Computed values

Compound  Space group  Case  Functional  Result
NiCu2Al2  -  (0001) film, about 10 Å thick (on the ordered crystal's own axes)  GGA-PBEsol  unit-cell edge length a 2.679 Å; average nearest-neighbor distance ⟨dNN⟩ 2.527 Å; thickness between the outermost atoms 8.050 Å
BiPb2ScO6  P2_1/c  -  MACE-MPA-0 (machine-learned potential)  bulk modulus B0 120 GPa